{"formula": "Al₂Ga₂PAs₃", "sg": "R3m, No. 160", "xc": "PBE+D3(BJ)", "remark": "doubtful: it includes the strain energy of another functional's geometry", "E_form [eV/atom]": -0.37}
{"formula": "TiMoC", "sg": "P3m1", "xc": "LDA", "remark": "doubtful: it includes the strain energy of another functional's geometry", "E_form [eV/atom]": -0.49}
{"formula": "10H-ZnS", "case": "initial structure: P63mc", "xc": "LDA", "remark": "doubtful: it includes the strain energy of another functional's geometry", "E_form [eV/atom]": -0.89, "expt.": "ZnS (phase not stated): formation enthalpy = -205.6 kJ/mol (298 K)"}
{"formula": "Ca₂OF₂", "sg": "Cmmm, No. 65", "xc": "GGA-PBEsol", "E_form [eV/atom]": -3.31}
{"formula": "Pb₅C₂Ge₃", "sg": "I4̄m2, No. 119", "xc": "GGA-PBEsol", "E_form [eV/atom]": 0.87}
{"formula": "Pt₃PdO₃Te", "sg": "Pm, No. 6", "xc": "GGA-PBEsol", "E_form [eV/atom]": -0.10}
{"formula": "Re₂O₄Cl₅", "sg": "P1, No. 1", "xc": "rev-vdW-DF2", "E_form [eV/atom]": -1.14}
{"formula": "SnPb3S4", "sg": "Cmmm", "xc": "SevenNet-l3i5 (machine-learned potential)", "E_form [eV/atom]": -0.51}